Within HISS, a non-bridging O bonded to one Hf, replaced by Cl, near the interface of a-HfO₂ on single-layer WS₂ (a-HfO₂ side of interface 1, d = 2.0 Å) (remark: one site in one model; not checked against measurements) is found to have a passivation reaction energy (negative if exothermic) exchanging atoms with Cl2 molecules and O2 molecules (Fermi level at mid-gap of monolayer WS2) of -0.81 eV.
an O dangling bond (backed by two Hf) with Cl in place of the O near the interface of amorphous HfO2 on monolayer MoS2 (a-HfO₂ side of interface 2, d = 1.4 Å) was studied in r2SCAN+rVV10 (remark: one site in one model; not checked against measurements), where its passivation reaction energy (negative if exothermic) exchanging atoms with Cl2 molecules and O2 molecules (Fermi level at mid-gap of monolayer MoS2) equals -0.30 eV.